DFT results

compound  system  functional  remark  C_Q (e²qQ/h) of ¹⁷O [MHz]
underdense amorphous InGaZnO4 of density 4.75 g/cm³  O atom (bonded to 2 In and 1 Ga; 3.35 Å from the defect) at interstitial H (charge +1; as a hydroxyl; nearest metals In at 2.7 Å, In at 2.8 Å, Zn at 2.9 Å, In at 3.2 Å and In at 3.6 Å)  LAK on r2SCAN geometries  such values missed their lab check; a learned potential made the glass; includes a lasting rearrangement of the glass; the sign means little, as η is near 1  -3.47